DFT results

Ni-doped Rh(111)/bilayer graphene coincidence interface, one solute atom per 0.81 nm², matched at 13:16 surface cells, rotated by 13.9°, graphene strained by -1.6% and -1.6% | r2SCAN+rVV10 (remark: not checked against measurements; an idealized interface, with no sites tried inside the graphene; the host has moments that may be an artifact) | free-surface segregation energy from a substitutional site in bulk Rh (negative if bound) (solute on the Rh fracture surface): -0.22 eV
molybdenum at the coincidence-lattice interface of rhodium (111) with the nitrogen-terminated (111) face of TiN, one solute atom per 1.00 nm², matched at 16:13 surface cells, rotated by 13.9°, TiN strained by -0.4% and -0.4% | r2SCAN (remark: not checked against measurements; an idealized interface, with no sites tried inside the TiN; the host has moments that may be an artifact) | free-surface segregation energy from a substitutional site in bulk Rh (negative if bound) (solute on the Rh fracture surface): -0.30 eV